Simulation summary

Q: What does an estimate of Ce³⁺'s light (r2SCAN+U ΔSCF and a learned potential's force constants) give for Li8Sr3Ca3CuP3N12 in P21?
A: The estimated Stokes shift of Ce³⁺ is 0.38 eV and the estimated width of each of Ce³⁺'s two emission bands at 300 K is 257 meV.